[SevenNet-0 (machine-learned potential)] rhombohedral ordered Ga0.5Al0.5P [R3m] (remark: without LO-TO splitting): highest zone-center phonon frequency = 374 cm-1
[DFT (PBEsol)] orthorhombic InAgAu2Sn2 [Immm] (remark: without LO-TO splitting): highest zone-center phonon frequency = 144 cm-1